{"compound": "Ge(100)-(2×1), with one F on each dimer atom", "system": "etch step (*Ge)2(*GeF)GeF + HF(g) → (*Ge)(*GeF)GeF2 + *GeH (HF breaking the Ge-Ge back bond), 1.28 nm² cell", "method": "r²SCAN+rVV10", "length of the newly formed Ge–F bond in the product [Å]": 1.73, "length of the newly formed Ge–H bond in the product [Å]": 1.53}